Simulation summary

r²SCAN+rVV10 shifted to the HSE06 gap predicts that C12H17NO4 (space group C2/c) has a refractive index at long wavelengths of 1.65, an electronic permittivity of 2.72, a refractive index at 589 nm of 1.68, a birefringence at long wavelengths of 0.168, a birefringence at 589 nm of 0.190 and a Abbe number of 32. r2SCAN gives Sc4Rh12P (space group Im-3m) a mean Bader basin volume (Sc) of 9.8 Å³, a mean Bader basin volume (Rh) of 17.1 Å³ and a mean Bader basin volume (P) of 10.3 Å³. r2SCAN predicts that La2NbIr4Si3 (space group P-4m2) has a field gradient Vzz (La) of 8.28 ×10²¹ V/m², a field gradient's asymmetry (La) of 0.35, a quadrupole coupling size (La) of 41.2 MHz, a highest NQR line (La) of 8.72 MHz, a field gradient Vzz (Nb) of 5.38 ×10²¹ V/m² and a field gradient's asymmetry (Nb) of 0.00. r2SCAN predicts that SrCa2Al6 (space group P6/mmm) has a field gradient Vzz (Sr) of 1.10 ×10²¹ V/m², a field gradient's asymmetry (Sr) of 0.00, a quadrupole coupling size (Sr) of 8.14 MHz, a highest NQR line (Sr) of 1.36 MHz, a field gradient Vzz (Ca) of 0.31 ×10²¹ V/m² and a field gradient's asymmetry (Ca) of 0.00.